First-principles data

beta-gallium oxide [C2/m, monoclinic], Fe–Zn complex (Fe_Ga–Zn_Ga), charge 0, spin 2, on the Ga site with 4 O at a mean 1.84 Å and the Ga site with 6 O at a mean 2.00 Å, about C1 symmetry, nucleus: Ga with 6 O at 1.92 to 2.06 Å, 3.07 Å from the atom with the most spin by hybrid DFT (HSE06) (remark: the isotropic part lacks core polarization) => isotropic hyperfine parameter a(⁶⁹Ga) 10.2 MHz, b(⁶⁹Ga) (axial hf term, A∥ = a + 2b) 1.13 MHz
wurtzite GaN [P63mc], interstitial Ir, charge 0, spin 1/2, about Cs symmetry, nucleus: Ga with 4 N at 1.88 to 1.96 Å, 3.63 Å from the atom with the most spin, mean of 2 alike by r2SCAN on HSE06 geometries (remark: the isotropic part lacks core polarization; in a test radical the isotropic part was over 25% off the all-electron value) => isotropic hyperfine parameter a(⁶⁹Ga) 2.31 MHz, b(⁶⁹Ga) (axial hf term, A∥ = a + 2b) 3.45 MHz
gallium arsenide, Se–H complex (Se_As–Hᵢ), charge +1, spin 1/2, about C3v symmetry, nucleus: Ga with 4 As at 2.44 to 2.45 Å, 6.82 Å from the atom with the most spin, mean of 3 alike by PBEsol on HSE06 geometries (remark: this charge is never the stable one; the isotropic part lacks core polarization) => isotropic hyperfine parameter a(⁶⁹Ga) 38.6 MHz, b(⁶⁹Ga) (axial hf term, A∥ = a + 2b) 3.12 MHz
GaP, Tc dopant on a Ga site, charge -1, spin 1/2, about C3v symmetry, nucleus: Ga with 4 P at 2.37 Å, 3.81 Å from the atom with the most spin, mean of 6 alike by DD-PBE0 on HSE06 geometries (remark: the isotropic part lacks core polarization) => isotropic hyperfine parameter a(⁶⁹Ga) 26.5 MHz, b(⁶⁹Ga) (axial hf term, A∥ = a + 2b) 0.97 MHz